Computed values

crystal & space group & system & theory & remark & result \\
\hline
HfZrO4 & Pc & interstitial H, net spin 0 μB at charge +1 and 1 μB at charge 0 & DD-r2SCAN & one charge is never the lowest (negative U); such values missed their lab check & relaxation energy (charge +1, from the geometry of charge 0) 1.29 eV; Huang Rhys factor (charge +1, from the geometry of charge 0) 25; effective phonon energy (charge +1, along the +1/0 configuration coordinate) 47 meV; effective phonon energy (charge 0, along the +1/0 configuration coordinate) 45 meV \\
Ru(0001), with a quarter layer of O in hcp hollows (2×2) & - & surface Ru atom (bonded to H and 9 Ru, and to Si of the adsorbate; 1.2 Å below the adsorbate-free surface's top heavy atom) beside reacted SiH4 (split into SiH2 (on Ru) and 2 × H (on Ru)), coverage 0.99 per nm² & PBEsol ΔSCF on r2SCAN+rVV10 geometries & its lab check passed, but had no case like this; other products may be lower & core-level Ru 3d5/2 binding energy (from the Fermi level, calibrated to one measured line) 279.70 eV; core-level Ru 3d5/2 binding-energy shift (relative to the substrate's own line) -0.29 eV \\
LaB2C2 & P4/mbm & r2SCAN structure & r2SCAN+SOC & - & product ρλ of resistivity and mean free path (constant mean free path, along a) 14.6 ×10⁻¹⁶ Ω m²; product ρλ of resistivity and mean free path (constant mean free path, along c) 27.3 ×10⁻¹⁶ Ω m²; product ρλ of resistivity and mean free path (constant mean free path, from the conductivity's mean over directions) 17.3 ×10⁻¹⁶ Ω m² \\
W & Im-3m & interstitial He atom, helium pressure of 1 bar, provided no compound is formed & PBEsol on rescaled r2SCAN geometries & not checked against measurements & log10 of the solubility in He atoms per host atom (100 °C) -89.0; log10 of the solubility in He atoms per host atom (400 °C) -51.7; log10 of the solubility in He atoms per host atom (800 °C) -34.5 \\
TaSi2 & P6_222 & interstitial Li atom & PBEsol on r2SCAN geometries & not checked against measurements & solution energy (against bulk Li) 2.67 eV \\
CH3C(CH2)(CH3)N adsorbed on Si-terminated hexagonal MoSi2(10-11) & - & - & rev-vdW-DF2 & this method missed its lab check & formation energy (against CH4(g), NH3(g) and H2(g)) 2.35 eV \\
hydroxylated monoclinic ZrO2(-111) with 4.5 bridging OH nm⁻² & - & tricarbonyl(trimethylenemethane)ruthenium adsorbed on a full inhibitor layer of aniline (bound by aniline + OH* → C6H6N* + H2O; 2.3 per nm²), 1.33 nm² surface unit cell, gas-phase pressure of 10 Pa & transition-state theory on rev-vdW-DF2//r2SCAN+rVV10 & not checked against measurements; with estimated vibrations & log10 of the equilibrium fractional coverage by the intact molecule, ignoring reactions (250 °C) -6.7 \\
splitting of SiH3OC(CH3)(CHC(CH3)(O))* on Co(0001) into co-product adsorbates acetylacetonate (acac*) and SiH3* & - & acac: acetylacetonate & rev-vdW-DF2 & not checked against measurements; a lower, chelated state may have been missed & reaction energy (each species adsorbed separately) -1.91 eV \\
amorphous indium gallium zinc oxide with an atomic ratio of In:Ga:Zn = 3:1:2 & - & O atom (bonded to 1 In, 1 Ga and 1 Zn; 3.79 Å from the defect) at interstitial H (charge -1; as a hydroxyl; nearest metals Zn at 2.3 Å, Zn at 2.5 Å, In at 2.8 Å, In at 2.8 Å and Zn at 2.9 Å) & r2SCAN & not checked against measurements; a learned potential made the glass; it may ionize in a larger cell; metals trap two of the electrons, and in HSE06 such forms are almost never as stable as charge +1; without the cell's charged background, about 0.2 eV higher per unit of positive charge; with the core hole its sign may differ & initial-state O 1s binding-energy shift (relative to its element's mean in the defect-free film) 0.03 eV; initial-state O 1s binding-energy shift (relative to the same atom without the defect) 0.26 eV \\
Ba- and Ta-codoped o-Hf0.5Zr0.5O2 (Pca2₁), Ba at 6.25% and Ta at 12.5% of the cation sublattice & - & zero stress, one Hf13Zr13Ta4Ba2O64 special quasirandom structure (SQS) & r2SCAN+rVV10 & - & density 8.403 g/cm³; effective polar phonon frequency 289 cm-1 \\
4H-SiC & P63mc & Te on C's site, 4H polytype, quasi-cubic (k) C site, charge +2, no free-carrier scattering, averaged over directions & PBEsol (partly with r2SCAN force constants) + T-matrix and Boltzmann transport & the same calculation in r2SCAN missed its lab check on dopants that give free carriers; the defect's scattering is probably a little low; from a small supercell, whose images affect the defect strongly & lattice thermal conductivity at 300 K (1e17 defects/cm³) 419 W/(m K); lattice thermal conductivity at 300 K (1e18 defects/cm³) 383 W/(m K); lattice thermal conductivity at 300 K (1e19 defects/cm³) 285 W/(m K); lattice thermal conductivity at 300 K (1e20 defects/cm³) 132 W/(m K) \\
ligand substitution reaction [In(H2O)6]³⁺ + N2H4 → [In(N2H5)(OH)(H2O)4]³⁺ + H2O in water & - & ligand, in any protonation state: hydrazine & DLPNO-CCSD(T)/CBS//B3LYP-D4 plus ωB97M-V/SMD solvation with no outer waters & the same calculation in ωB97M-V/SMD missed its lab check; the method's mean absolute error on like measurements is 9.5 log units & log10 of the binding constant at 25 °C 5.5 \\
Hf0.5Zr0.5O2 + 12.5 at.% B (cation basis), orthorhombic Pbca, antipolar, with 3.12% of O sites empty to balance the dopant charge & - & zero stress, one Hf14Zr14B4O62 special quasirandom structure (SQS) & HSE06 on r2SCAN+rVV10 geometries & not checked against measurements & energy relative to the polar Pca21 phase -5.0 meV per formula unit \\
diamond cubic Si & Fd-3m & pair made of substitutional Ag and an interstitial H atom, charge -1, spin 1/2, about Cs symmetry, nucleus: Si with 3 Si at 2.32 to 2.36 Å and 1 Ag at 2.46 Å, with the most spin, mean of 2 alike & HSE06 & not fully relaxed & net spin on the atom (in its Voronoi cell) 0.211 electrons; net s spin on the atom (in its PAW sphere) 0.017 electrons; net p spin on the atom (in its PAW sphere) 0.081 electrons \\
gaseous InMe2(nPr) & - & name: dimethyl(propyl)indium & ωB97X-D3(BJ) & - & In-C distance (center to ligand) 2.159 Å; smallest C-In-C angle 119 degrees; largest C-In-C angle 122 degrees \\
polar orthorhombic (Pca21) Hf0.25Zr0.75O2 with uncompensated vacancies on 1.56% of the O sites & - & stress-free, one quasi-random Zr24Hf8O63 cell, uniform polarization reversal with oxygen crossing the cation planes, through Pbcm & HSE06 on r2SCAN+rVV10 geometries & not checked against measurements & switching barrier 164.5 meV per formula unit \\